| Formula | Symmetry | Theory | Remark | net spin moment [μB/atom] |
|---|---|---|---|---|
| Zr₇VFeNi₇As₈ | Pm | GGA-PBEsol | the magnetic order is undecided | 0.00 |
| YBiSc₂S₆ | R3 | HSE | - | 0.00 |
| Ta₁₅NbW₁₆O₈₇Te | Cm | r2SCAN+rVV10 | - | 0.00 |
| NiCu2In5Sn | P4/mbm | r²SCAN | - | 0.00 |
| PbSc₇In₇GeF₄₈ | P1 | r2SCAN0 | - | 0.00 |
| La₁₉Ni₁₁O₄₀ | P1 | r2SCAN+U | the magnetic order is undecided | 0.07 |
| BiGeTe₃ | R3̄ | optB86b-vdW | - | 0.00 |
| In₃AlSb₄ | P4̄3m | r2SCAN+rVV10 | - | 0.00 |
| Mg₂CrN₃ | P1̄ | r²SCAN | - | 0.17 |
| CsIr₄Al₂Ge₂ | P4/mmm | r²SCAN | - | 0.00 |
| TlScS2 | R-3m | r²SCAN | - | 0.00 |
| Bi₂GaTiVO₉ | Cm | r2SCAN+rVV10 | - | 0.00 |
| NiCu₂N | P4/mmm | r²SCAN | - | 0.21 |
| MoGa₆Al₇Sb₆As₇O | P1 | r2SCAN+rVV10 | the magnetic order is undecided | 0.14 |
| NaBaZrSbO6 | P42/mmc | r²SCAN | - | 0.00 |
| LaPdSbO | P4/nmm | r²SCAN | - | 0.00 |
| Ba4Nb6O13 | I4/mmm | r²SCAN | - | 0.00 |
| BaCuN | C2/c | r²SCAN | - | 0.00 |
| BaPd₇ClF₁₅ | R3 | r2SCAN0 | - | 0.08 |
| Hf₅O₉F₂ | P2₁ | r²SCAN | - | 0.00 |
| aluminium tantalate | Pbcn | r²SCAN | - | 0.00 |
| Zr₃C₂Sb₂ | P3̄m1 | r²SCAN | - | 0.00 |
| Cs3KSn4P4 | P63mc | r²SCAN | - | 0.00 |
| VPt₈ | I4/mmm | r²SCAN | the magnetic order is undecided | 0.02 |
| Ba2NiScSbO3 | P4/nmm | r2SCAN+rVV10 | - | 0.00 |
| Re₂RuN | P6̄m2 | r²SCAN | - | 0.00 |
| Ge₂MoN₄ | R3m | r²SCAN | - | 0.00 |
| Dy₅W(BO₃)₆ | P1̄ | r²SCAN | 4f moments left out; the magnetic order is undecided | 0.10 |
| Hf₄PdAu | P4/mmm | r²SCAN | - | 0.00 |
| Ag₈Al₇MoF₃₂ | P1̄ | r²SCAN | the magnetic order is undecided | 0.06 |
| CdGa2P4H4 | I-4 | HSE | - | 0.00 |
| Ni₄GaGe₃ | Pm | GGA-PBEsol | - | 0.00 |